First-principles data

compound & system & functional & remark & C_Q(¹⁷O) [MHz] & electric-field-gradient (EFG) asymmetry η \\
\hline
non-crystalline InGaZnO4 & O atom (bonded to 2 In, 1 Ga and 1 Zn; 3.03 Å from the defect) at an O vacancy holding two H (charge 0; as two H on metals; the missing O was bonded to 1 In and 2 Ga; nearest metals Ga at 2.0 Å, Ga at 2.0 Å, In at 2.4 Å, Zn at 2.9 Å and Zn at 3.0 Å) & r²SCAN & such values missed their lab check; a learned potential made the glass & 4.60 & 0.19 \\